First-principles data

According to GGA-PBEsol, InGaPSb in #25 has an atomic volume of 26.8 Å³/atom.
According to r²SCAN, Ta<sub>5</sub>VSi<sub>2</sub> in #115 has an atomic volume of 16.0 Å³/atom.
At the GGA-PBEsol level, Ge<sub>9</sub>C in #160 shows an atomic volume of 20.7 Å³/atom.
At the HSE level, MgZn<sub>3</sub>Cd<sub>2</sub>S<sub>4</sub>Se<sub>2</sub> in #1 shows an atomic volume of 23.1 Å³/atom.